Calculated properties

We ran PBE+D3(BJ) on a sheet of ordered SnS0.75Se1.25 [#6] (2 layers) and found that its cleaving energy is 0.4 J/m².
We ran PBE+D3(BJ) on a sheet of As2Se3 [C2/m] (2 layers) and found that its cleaving energy is 0.5 J/m².
When a sheet of graphite (C) [P63/mmc] (4 layers) is calculated with DFT (LDA), the cleaving energy is 0.2 J/m².
When a sheet of PtZnO2 [P4/nmm] (2 layers) is calculated with rev-vdW-DF2, the cleaving energy is 0.5 J/m².